Simulation summary

With PBEsol, we obtain for orthorhombic ScCrC2 in Pmmn (remark: the magnetic order is undecided) a maximum local magnetic moment of 0.53 μB, a μ_0M_s of 0.15 T, an absolute spin polarisation at the Fermi level of 5 % and a lowest energy among non-FM spin configurations, referenced to FM of 3 meV per magnetic atom. Calculations on cubic Laves phase HfZn2 with PBE yield a maximum local magnetic moment of 0.43 μB, a μ_0M_s of 0.18 T, an absolute spin polarisation at the Fermi level of 38 % and a lowest energy among non-FM spin configurations, referenced to FM of 15 meV per magnetic atom.